DFT results

Within r2SCAN, MgCd2P2 (space group P-3m1) is found to have a high-frequency dielectric constant of 11.86. Within r2SCAN, TlMgCl3 (space group Pm-3m) is found to have a high-frequency dielectric constant of 3.55. Within r2SCAN, Na5LuMo4O16 (space group I41/a) is found to have a high-frequency dielectric constant of 3.17, a minimum optical phonon frequency at q = 0 of 68 1/cm and a highest Γ-point phonon frequency including LO–TO splitting of 950 1/cm. InGaS2 (space group Pmn21) was studied in r2SCAN, where its high-frequency dielectric constant equals 8.07.